Al4BP5 (R3m) / r2SCAN meta-GGA / theoretical density 2.409 g/cm^3 / mean nearest-neighbor separation 2.250 Å / unit cell dimension a 3.752 Å / length of lattice vector c 46.40 Å / average distance from the P site to the atoms in its nearest-neighbour shell 2.302 Å
rhombohedral ordered ZnS0.25Se0.5Te0.25 (R3m, No. 160) / r2SCAN meta-GGA / theoretical density 6.242 g/cm^3 / mean nearest-neighbor separation 2.637 Å / unit cell dimension a 3.763 Å / length of lattice vector c 37.69 Å / average distance from the Zn site to its 6 nearest neighbors 2.684 Å
SrAgAsO4 (Cmcm) / HSE06 hybrid DFT / theoretical density 5.168 g/cm^3 / mean nearest-neighbor separation 1.894 Å / unit cell dimension a 6.125 Å / cell parameter along the b axis 9.711 Å / length of lattice vector c 7.225 Å / average distance from the Sr site to its 6 nearest neighbors 2.504 Å
orthorhombic Ta3VW4 (Cmmm, No. 65) / r2SCAN meta-GGA / theoretical density 16.98 g/cm^3 / mean nearest-neighbor separation 2.747 Å / unit cell dimension a 6.384 Å / cell parameter along the b axis 9.070 Å / length of lattice vector c 4.489 Å / average distance from the V site to its 8 nearest neighbors 2.753 Å
cubic MnNi2 (Fd-3m, No. 227) / r2SCAN meta-GGA (remark: not the ground state) / theoretical density 7.923 g/cm^3 / mean nearest-neighbor separation 2.472 Å / unit cell dimension a 6.611 Å / average distance from the Mn site to its 16 nearest neighbors 2.771 Å
MgHfO3 (R3c) / r2SCAN meta-GGA / theoretical density 7.407 g/cm^3 / mean nearest-neighbor separation 2.028 Å / unit cell dimension a 5.245 Å / length of lattice vector c 14.16 Å / average distance from the Hf site to its 6 nearest neighbors 2.087 Å
Mg5ZnSe (P4/mmm) / r2SCAN meta-GGA / theoretical density 2.878 g/cm^3 / mean nearest-neighbor separation 2.963 Å / unit cell dimension a 4.372 Å / length of lattice vector c 8.027 Å / average distance from the Mg site to the atoms in its nearest-neighbour shell 3.013 Å
orthorhombic Ca2Pd2Zn (Immm, No. 71) / r2SCAN meta-GGA / theoretical density 5.610 g/cm^3 / mean nearest-neighbor separation 2.751 Å / unit cell dimension a 4.237 Å / cell parameter along the b axis 5.732 Å / length of lattice vector c 8.736 Å / average distance from the Zn site to its 4 nearest neighbors 2.574 Å